DFT results

* α-cristobalite SiO2(101) with 4.9 Q³ silanols/nm², N atom (in H3N2Ni; bonded to H, N and Ni; accepting an H bond from O) of the adsorbed product of the step O-Ni(acac)* + N2H4 → O-Ni(NHNH2)* + Hacac (earlier: Ni(acac)2 binds at O-H and loses acac as Hacac), θ = 0.61 nm⁻²: HSE06 ΔSCF on r2SCAN+rVV10 geometries (remark: not checked against measurements; the product may have lower forms) N 1s core-level shift (CLS) from the line of N with bonds to 2 H and to N in gas-phase N2H4 -0.24 eV
* amorphous Al2O3 with 7.2 OH per nm², band of the O-H stretch of hydrogen-bonded OH bonded to two Al (the higher in wavenumber of 2 such; one mode per cell) at the reacting site after the step O-H* + HfCl4 → O-HfCl3* + HCl, 1.1 nm² cell: rev-vdW-DF2 (remark: not checked against measurements; one small patch, and a learned potential made the glass; other bonds also changed, which the equation doesn't show; the product may have lower forms) out-of-plane IR intensity per cell 69 km/mol
* interstitial H in amorphous In-Sn oxide (In:Sn = 5:1), 155-atom sample no. 3: HISS + transition-state theory with r2SCAN prefactors (remark: a learned potential made the glass; the activation energy is too high, to judge by measurements on In-Ga-Zn oxides) log₁₀ Dq (cm² s⁻¹), q = +1, at 100 °C -20.4, log₁₀ Dq (cm² s⁻¹), q = +1, at 200 °C -16.2, log₁₀ Dq (cm² s⁻¹), q = +1, at 300 °C -13.4, log₁₀ Dq (cm² s⁻¹), q = +1, at 400 °C -11.5
* NH2/NH-terminated β-Si3N4(0001) (6.0 NH2 nm⁻², 6.0 NH nm⁻²), band of the N-H stretch of weakly hydrogen-bonded NH2 bonded to Si (one mode per cell) at the reacting site before the step N-HfCl2(NH2)* + NH3 → N-HfCl(NH2)2* + HCl (earlier: HfCl4 binds at N-H and loses Cl as HCl, then NH3 replaces the grafted group's Cl with NH2, releasing HCl), 1.5 nm² surface cell: rev-vdW-DF2 average length of the stretching bonds 1.031 Å
* tetragonal TiAlN2 in I4_1/amd, interstitial S (S_i) diffusion, kick-out configuration with S in place of N at the energy minimum, transport in the fastest direction, lying within the (001) plane: r2SCAN+rVV10 + harmonic transition-state theory on rescaled r2SCAN geometries and vibrations (remark: not checked against measurements; the small cell strains the interstitial, raising its energy; the small cell strains the saddle, raising its energy; one saddle of the network is mostly a move of host atoms, with an assumed prefactor; a lower path may have been missed; most of the impurity would be trapped at vacancies, so a measured diffusivity would be lower) base-10 logarithm of the diffusivity D (m²/s) at 100 °C -55.5, base-10 logarithm of the diffusivity D (m²/s) at 400 °C -33.9, base-10 logarithm of the diffusivity D (m²/s) at 800 °C -23.8, activation energy for diffusion from the Arrhenius slope at 400 °C 3.60 eV, log₁₀[D₀/(m² s⁻¹)] at 400 °C -7.0
* hexagonal Ti3SiC2 in P6_3/mmc, interstitial O (O_i) diffusion, stable site: O in place of C, C pushed out, slowest path, the [001] direction: r2SCAN + harmonic transition-state theory (remark: not checked against measurements; the lowest interstitial has a host atom off its site, which may take a high barrier to reach; most of the impurity would be trapped at vacancies, so a measured diffusivity would be lower; reaching this path from the most stable site may cost more) base-10 logarithm of the diffusivity D (m²/s) at 100 °C -76.9, base-10 logarithm of the diffusivity D (m²/s) at 400 °C -45.1, base-10 logarithm of the diffusivity D (m²/s) at 800 °C -30.5, activation energy for diffusion from the Arrhenius slope at 400 °C 5.27 eV, log₁₀[D₀/(m² s⁻¹)] at 400 °C -5.7
* ring ligand detachment from adsorbed Ru(cyclo[CCHCHCHCHCH]) to form Ru* and cyclo[CCHCHCHCHCH]* on the mixed Al–Ru termination of RuAl(110): optB88-vdW//rev-vdW-DF2 (remark: this method puts whole depositions too far uphill; an adsorbate's ring lies on the surface, and has nearly left its metal) reaction energy relative to isolated adsorbed species, without coadsorbate interactions 1.03 eV
* aqueous Ge–Si hydrolysis (cluster: Ge(OH)3-SiH3, model for: SiGe, reagent: H2O, assisting species: H3PO4), reactants plus 3 explicit H2O, etchant conc. 1 M, direct non-adduct route: ωB97M-V/SMD//B3LYP-D4 (remark: this method missed its lab check) ΔG of the reactant complex vs. separated reactants (25 °C) 17.7 kJ/mol, relative Gibbs energy of the TS at 25 °C (Ge-O formation, Ge-Si cleavage and 3 H transfers, separated reactants = 0) 182.1 kJ/mol, Gibbs energy ΔG of the post-reactive complex relative to the reactants at infinite separation (25 °C) -5.2 kJ/mol
* bare W(110), O atom (in OH; bonded to H, and to 3 W of the surface) of the adsorbed product of the step H2O → OH* + H* (H2O dissociates at a bond to H), coverage 0.88 per nm²: RPBE ΔSCF on r2SCAN+rVV10 geometries (remark: its lab check passed, but had no case like this; the product may have lower forms) O 1s BE (vs. EF, one-point calibration to experiment) 532.66 eV
* polar o-phase HfO2 (Pca2_1) doped with Mg on 3.12% of cation sites, with 1.56% of the O sites vacant for charge compensation and a further 1.56% vacant uncompensated, no applied stress, one quasirandom Hf31MgO62 supercell, lowest-energy route found for polarity inversion of 32 f.u., path unconstrained: r2SCAN+rVV10 volume per cation site (TS) 32.73 Å^3, computed Eg (at the transition state) 2.09 eV
* amorphous HfO2/monolayer WS2 stack, Hf atom (bonded to 1 F at 1.91 Å and 6 O at 2.00 to 2.70 Å; bonded to the added F; 3.2 Å into the amorphous HfO2 from the interface) at an O dangling bond (backed by one Hf) with F in place of the O (charge 0; 1.5 Å into the amorphous HfO2 from the interface) in a stack: PBEsol ΔSCF on HSE06+D3(BJ) geometries (remark: atoms' shifts narrowly missed their lab check; one small model of the interface; the frozen core made Hf's shifts 21% too large in test molecules) Hf 4f core-level shift (CLS) referenced to the same atom in the defect-free cell 0.31 eV, Hf 4f binding-energy shift excluding final-state screening, vs. the same atom with no defect 0.26 eV, screening part of the defect-induced Hf 4f core-level shift (same atom, with vs. without the defect) 0.05 eV
* gaseous TeMe(NHtBu), name: (tert-butylamido)(methyl)tellurium: B2GP-PLYP-D3(BJ)//ωB97X-D3(BJ) (remark: not checked against measurements) vertical ionization energy 7.66 eV, AEA 0.02 eV, vertical detachment energy of the anion 1.46 eV
* bare Co(0001) substrate, ordered monolayer of the phosphonic acid C10H6F17O3P (R-PO(OH)2 → RPO3H* + ½ H2, R = 1H,1H,2H,2H-perfluorodecyl), packing density 3.17 molecules/nm², 1 per supercell: r2SCAN+rVV10 on rev-vdW-DF2 geometries (remark: not checked against measurements) monolayer formation energy per molecule from the uncoated substrate and the vapor (negative values favorable) -2.58 eV, work function of the unfunctionalized surface 5.11 eV
* bilayer of a-HfO2 on top of a-InGa3Zn2O8, Ga vacancy with added H (charge -2; 3.0 Å into the amorphous InGa3Zn2O8 from the interface; nearest its centre are H at 0.4 Å, O at 1.2 Å and O at 1.9 Å) in a stack: PBEsol on HSE06 geometries (remark: atoms' shifts narrowly missed their lab check; one small model of the interface; includes a wider rearrangement of the stack; an unsure alignment) defect-induced initial-state O 1s core-level shift for one atom 1.2 Å from the defect center 0.65 eV, defect-induced initial-state O 1s core-level shift for one atom 1.9 Å from the defect center -0.93 eV, defect-induced initial-state O 1s core-level shift for one atom 2.3 Å from the defect center -1.12 eV, defect-induced initial-state Ga 2p core-level shift for one atom 2.4 Å from the defect center 0.23 eV, defect-induced initial-state O 1s core-level shift for one atom 2.5 Å from the defect center -1.23 eV, defect-induced initial-state Zn 2p core-level shift for one atom 2.6 Å from the defect center -0.75 eV
* short-circuited Pt(111)/wurtzite Al0.67Sc0.33N(0001)/Pt(111) capacitor, t = 8 cation planes, chain-ordered alloy with zigzag chains of the less abundant cation, fcc Pt lattice-matched to the film by strain, abrupt single-domain model, 1 ML Ta replacing the outermost electrode plane at the top interface, P toward the top interface: LDA on r2SCAN+rVV10 geometries (remark: not checked against measurements; an electrode reconstructed) modification-induced shift of the top electron barrier height relative to the unmodified interface -0.38 eV
* Al vacancy near the interface of Si3N4 deposited on the polar faces of Al0.25Ga0.75N, 5.8 Å into the Al0.25Ga0.75N from interface 1, the metal face, (0001), of Al0.25Ga0.75N against Si3N4, site bonded to 4 N: r2SCAN (remark: one site in one model; a broken-symmetry spin state; the same calculation in HSE06 missed its lab check) effective Hubbard correlation energy U of the defect at charge 0 1.72 eV
* wurtzite AlN co-doped with Sr (12.5% of cation sites) and Hf (12.5% of cation sites), unstressed single-domain crystal, disorder represented by a single Al36Sr6Hf6N48 quasirandom cell: PBEsol (remark: not checked against measurements) piezoelectric stress coefficient e33 1.45 C m⁻², piezoelectric stress coefficient e31 -0.60 C m⁻², piezoelectric stress coefficient e15 -0.35 C m⁻², effective e31 of a clamped film -1.24 C m⁻²
* the transition state of the gas-phase reaction Hf(MeCp)2(CH3)2 + Si(O)(OSiH3)2 → Hf(OSi(OSiH3)2(cyclo[C(CH3)CHCHCHCH]))(MeCp)(CH3)2, singlet path; second reactant: a molecular model of a silanone, which is an Si=O; surface modeled: silica: ωB97X-D3(BJ) magnitude of ν_imag 119 cm⁻¹, q_Hirshfeld (first reactant fragment) -0.04 e
* transition state for diffusion of B into the ferromagnetic Ni(111) surface, 2.1 B/nm², most stable surface site ↔ most stable subsurface site within the top 2.15 Å: rev-vdW-DF2 maximal displacement magnitude among host atoms 1.08 Å, energy cost of distorting the host lattice 1.76 eV
* a regular Si-O bond near the interface of monoclinic HfO2(001) on amorphous SiO2, 0.6 Å into the amorphous SiO2 from interface 1, total charge 0, reaction: Si-O + NH3 → Si-NH2 + H-O: HSE06 + transition-state theory with a kT/h prefactor (remark: one path at one site in one model; the bonds that change differ from those named; not checked against measurements) log10(k_forward [s⁻¹]), ZPE included, at 125 °C -7.2, log10(k_forward [s⁻¹]), ZPE included, at 400 °C 1.3, log10 kr (s⁻¹, ZPE-corrected, T = 125 °C) -3.0, log10 kr (s⁻¹, ZPE-corrected, T = 400 °C) 3.8
* cubic LiF in Fm-3m, cleavage fracture on (111) planes, cleaved between atomic layers 1.15 Å apart, one surface Li-terminated and the other F-terminated: r2SCAN unrelaxed separation energy at an opening displacement of 0.15 Å 0.116 J/m^2, unrelaxed separation energy at an opening displacement of 0.3 Å 0.428 J/m^2, unrelaxed separation energy at an opening displacement of 0.45 Å 0.890 J/m^2, unrelaxed separation energy at an opening displacement of 0.6 Å 1.457 J/m^2, unrelaxed separation energy at an opening displacement of 0.8 Å 2.321 J/m^2, unrelaxed separation energy at an opening displacement of 1.05 Å 3.480 J/m^2
* polar orthorhombic (Pca21) Hf0.5Zr0.5O2 with Gd on 6.25% of the cation sites, Ti on 3.12% of the cation sites and compensating vacancies on 1.56% of the O sites, stress-free, one quasi-random Zr15Hf14Gd2TiO63 cell, single domain, axis 1 the long one and 3 along the polarization as counted from fluorite: PBEsol (remark: not checked against measurements; functionals disagree widely) effective piezoelectric coefficient d33,f of a clamped film along c -3.17 pm/V
* clean Cu2O(111), surface Cu atom (bonded to O, and to N of the adsorbate; 0.5 Å below the adsorbate-free surface's top heavy atom) beside intact adsorbed pyridine, θ = 0.81 nm⁻²: HSE06 ΔSCF on r2SCAN+rVV10 geometries (remark: its lab check passed, but had no case like this; another termination may be more stable; the surface is metastable, as it has a lower form; includes a rearrangement of the slab; its calibration, in a metal, may not carry over; less sure for a transition metal in a compound) EB(Cu 2p3/2) (adsorbate-free surface E_vac = 0, calibrated to one experimental line) 937.98 eV
* baddeleyite-type HfO2, Si–Ti complex (Si_Hf–Ti_Hf), charge 0, atom: Ti with 6 O at 1.83 to 2.28 Å, part of the defect: PBEsol ΔSCF on r2SCAN geometries (remark: such values missed their lab check, which had only other elements) Ti 2p core-level binding energy shift relative to substitutional Ti on the Hf site in charge state 0 -0.13 eV
* two layers of pseudomorphic Cu on Mo(110): RPBE (remark: the added element's arrangement is assumed) work function 4.11 eV
* short-circuited SrVO3(001)/HfO2(001)/SrVO3(001) capacitor with a polar Pca2_1 film and VO2-terminated electrodes, 8 metal-cation planes, cubic perovskite SrVO3 coherently strained to the film, abrupt and single-domain, polarization relative to the cubic fluorite phase: RPBE on r2SCAN+rVV10 geometries (remark: the same calculation in HSE06 missed its lab check; the electrode is strained by up to 7.2%; an electrode reconstructed; sensitive to spin) electron injection barrier at the electrode from which the polarization points away 2.22 eV, electron Schottky barrier height with polarization pointing toward the interface 3.06 eV, p-type Schottky barrier with polarisation pointing away from the interface 2.38 eV, EF − EV at the interface that the polarisation points towards 1.54 eV
* reaction Ni(iPr-amd)2* + H* → Ni(iPr-amd)* + HiPr-amd* on Ni/Si-terminated NiSi(010) (axes b < a < c), HiPr-amd: N,N'-diisopropylacetamidine, iPr-amd: N,N'-diisopropylacetamidinate: rev-vdW-DF2 (remark: this method missed its lab check; the surface itself rearranges; the barrier may be far too high, as the path may not begin at the reactant's lowest pose; only an estimate, as no saddle converged) E_act vs. separately adsorbed reactants 1.21 eV
* aqueous half-reaction [Ce(C2O4)(H2O)6]²⁺ + H2O + e⁻ ⇌ [Ce(C2O4)(H2O)7]⁺, ligand, in any protonation state: oxalate: ωB97M-V/SMD//B3LYP-D4 with no outer waters and a literature proton hydration energy (remark: this method missed its lab check; the method's mean absolute error on like measurements is 0.49 V) standard half-cell reduction potential versus SHE 2.18 V
* H-covered Si(110) (one H on each first-layer Si) after incorporating 0.8 HCl units per nm² of surface, recoil ejection of SiCl from the surface, individual trajectory after a 10.49 eV surface-normal kick toward the vacuum on SiCl as a whole, linked to the slab by 3 Si–Si bonds, its Si located 2.59 Å below the uppermost atom, 1.25 nm² cell at 0 K: r2SCAN molecular dynamics outward normal displacement Δz of SiCl at 9.31 fs 0.52 Å, outward normal displacement Δz of SiCl at 19.17 fs 1.02 Å, outward normal displacement Δz of SiCl at 31.51 fs 1.58 Å, outward normal displacement Δz of SiCl at 43.43 fs 2.02 Å, outward normal displacement Δz of SiCl at 61 fs 2.54 Å, outward normal displacement Δz of SiCl at 83 fs 3.02 Å
* amorphous oxide with a metal composition of In:Ga:Zn = 10:1:1, O vacancy holding one H (charge 0; as H on metal; the missing O was bonded to 4 In; nearest metals In at 1.9 Å, In at 2.0 Å, In at 2.5 Å, In at 2.9 Å and In at 4.1 Å): HSE06 (remark: not checked against measurements; a learned potential made the glass; a separate and much higher structure than the next lower charge's; it may ionize in a larger cell) energy relative to the average of the two neighboring charge states (positive if this form is never stable) 2.04 eV
* the reaction RhCl(CO)2* → Rh(CO)2* + Cl* on Rh(211) precovered with 11.2 H per nm², 1.07 nm² cell: harmonic transition-state theory on RPBE//rev-vdW-DF2 (remark: the barrier may be too high, as the path starts above the reactants' lowest state; may be too fast, as any rise to the separated fragments isn't counted) log10 k_fwd (s⁻¹) at 200 °C 9.1, log10 k_fwd (s⁻¹) at 300 °C 9.8, log10 k_fwd (s⁻¹) at 400 °C 10.2
* monoclinic ZrO2, Ga on the Zr site (Ga_Zr), spin-polarized, total moment 2 μB at charge state +1 and 1 μB at charge state 0, not the lowest-energy structure but a metastable one at charge state +1: r2SCAN (remark: the same atoms are lower as another defect; one charge would lose its carrier to a band; from an extrapolated curve; such values missed their lab check) relaxation energy in charge state +1, from the equilibrium geometry of charge state 0 0.59 eV, dimensionless Huang–Rhys coupling constant S for the defect relaxing in charge state +1 from its charge 0 geometry 14